Computed values

We ran evGW0@r²SCAN on rhombohedral S (at 0.5 GPa) and found that its computed band gap is 4.08 eV. Measurements on S (Fddd) at ambient pressure find a band gap of 2.5 eV.